Calculated properties

We ran r2SCAN+D3(BJ)-ATM on Cd3Zn2TeSe4 in Cm and found that its energy of mixing ΔE_mix (reference states: Cd3Zn2Se5 and Cd3Zn2Te5, both in space group Cm) is 11.38 meV/atom.